Computed values

Within LDA, PdCuIr2 [F222, no. 22] is found to have a mean density of states in a window of roughly ±0.4 eV centred on EF of 0.928 states/eV per atom.
An Ag_Ir center in IrLa2Ca2 [P2/m, no. 10] (substituted fraction x = 1/6) was studied in r2SCAN, where its mean density of states in a window of roughly ±0.4 eV centred on EF equals 1.019 states/eV per atom.
A Nb_Fe center in L12 FeNi3 [Pm-3m, no. 221] (substituted fraction x = 1/8) was studied in HSE06, where its mean density of states in a window of roughly ±0.4 eV centred on EF equals 0.198 states/eV per atom, its spin polarization near the Fermi level equals -0.37 %, its total magnetization of the cell equals 37.93 μ_B and its largest on-site spin moment equals 3.579 μ_B.
A Hf_Ta center (site 3 of 4) in AlWTa2C2 [P3m1, no. 156] (substituted fraction x = 1/16) was studied in r2SCAN (remark: doubtful: the cells may differ in a second way, such as a distortion that only some of them made, so their differences needn't come from the stated change), where its mean density of states in a window of roughly ±0.4 eV centred on EF equals 0.323 states/eV per atom.
A neutral Ti vacancy (site 2 of 2) in Ti3VO8 [Immm] (36-atom cell) was studied in PBEsol, where its mean density of states in a window of roughly ±0.4 eV centred on EF equals 0.270 states/eV per atom, its total magnetization of the cell equals 0.000 μ_B and its largest on-site spin moment equals 0.000 μ_B.
Within SOGGA, In3SbSe2 [I4/mmm, no. 139] (remark: doubtful) is found to have a mean density of states in a window of roughly ±0.4 eV centred on EF of 0.306 states/eV per atom.
A Mg_In center in InTa3 [Pm-3n, no. 223] (substituted fraction x = 1/8) was studied in rev-vdW-DF2, where its mean density of states in a window of roughly ±0.4 eV centred on EF equals 1.235 states/eV per atom.
Within r2SCAN, BaAgZn2 [R3m] is found to have a mean density of states in a window of roughly ±0.4 eV centred on EF of 0.561 states/eV per atom.
Within LDA, Zn4La4SiGe3 [Imm2, no. 44] is found to have a mean density of states in a window of roughly ±0.4 eV centred on EF of 0.579 states/eV per atom.
Within r2SCAN, an Ir_Co center in Pt2CoCr [P4/mmm, no. 123] (substituted fraction x = 1/8) (remark: doubtful) is found to have a mean density of states in a window of roughly ±0.4 eV centred on EF of 0.819 states/eV per atom, a spin polarization near the Fermi level of 28.46 %, a total magnetization of the cell of 38.6 μ_B and a largest on-site spin moment of 3.030 μ_B.
Within LDA, a S_C center in rhombohedral Ni3C (substituted fraction x = 1/8) is found to have a mean density of states in a window of roughly ±0.4 eV centred on EF of 0.625 states/eV per atom.
MgFe6Ge4 [R-3m] was studied in PBEsol, where its mean density of states in a window of roughly ±0.4 eV centred on EF equals 0.887 states/eV per atom, its spin polarization near the Fermi level equals -47.26 % and its largest on-site spin moment equals 1.692 μ_B.
Within r²SCAN+rVV10, a Pt_Pd center in AgPdMgSr [R3m, no. 160] (substituted fraction x = 1/8) is found to have a mean density of states in a window of roughly ±0.4 eV centred on EF of 0.355 states/eV per atom.
Bi substituting for Sn (site 3 of 3) in Ru5Sn7 [I4mm] (14.3% Bi) was studied in PBEsol (remark: doubtful: the average over energy may be far from the value at the Fermi level itself, and can even change the other way), where its mean density of states in a window of roughly ±0.4 eV centred on EF equals 0.707 states/eV per atom.
A Va_Pt[0] center in AlPtCoTi [I-4m2, no. 119] (32-atom host supercell) was studied in HSE06, where its mean density of states in a window of roughly ±0.4 eV centred on EF equals 0.254 states/eV per atom.
A B_Al center in NiAs-type AlP [P63/mmc, no. 194] (substituted fraction x = 1/18) was studied in HSE06, where its mean density of states in a window of roughly ±0.4 eV centred on EF equals 0.115 states/eV per atom.
Within r2SCAN, a Hg_Al center (8-fold site) in Al3Rh2Nb [P4/mmm, no. 123] (substituted fraction x = 1/12) is found to have a mean density of states in a window of roughly ±0.4 eV centred on EF of 0.349 states/eV per atom.
A Co_Pt[0] center (site 1 of 2) in Al2Pt2CoCrTi2 [P-4m2, no. 115] (32-atom host supercell) was studied in r2SCAN (remark: doubtful), where its mean density of states in a window of roughly ±0.4 eV centred on EF equals 0.408 states/eV per atom, its spin polarization near the Fermi level equals 90.22 %, its total magnetization of the cell equals 3 μ_B and its largest on-site spin moment equals 1.607 μ_B.
AlAg5 [Cm, no. 8] was studied in HSE06, where its mean density of states in a window of roughly ±0.4 eV centred on EF equals 0.220 states/eV per atom.
Within PBEsol, CrMn2Co [P4/mmm] (remark: doubtful) is found to have a mean density of states in a window of roughly ±0.4 eV centred on EF of 0.680 states/eV per atom, a spin polarization near the Fermi level of 36.22 % and a largest on-site spin moment of 2.321 μ_B.
Within r2SCAN, a Va_Zr[0] center (site 1 of 3) in Zr10Si7 [P-31m, no. 162] (34-atom host supercell) is found to have a mean density of states in a window of roughly ±0.4 eV centred on EF of 0.558 states/eV per atom.
A Va_W[0] center (site 2 of 8) in W8NbTa3 [P3m1, no. 156] (36-atom host supercell) was studied in PBEsol, where its mean density of states in a window of roughly ±0.4 eV centred on EF equals 0.602 states/eV per atom.
Within HSE06, a Mg_In center in InZn2Sc3 [P4/mmm, no. 123] (x_Mg = 11.1%) is found to have a mean density of states in a window of roughly ±0.4 eV centred on EF of 0.494 states/eV per atom.
Within rev-vdW-DF2, a C_i[0] center in Y4GeBiSe2 [P2/m, no. 10] (32-atom host supercell) is found to have a mean density of states in a window of roughly ±0.4 eV centred on EF of 0.303 states/eV per atom.